DFT results

gas-phase reaction SbMe3 → SbMe2 + Me by r2SCAN-D4//PBE0-D3(BJ) → bond strength as the dissociation enthalpy at T = 298 K 228.2 kJ/mol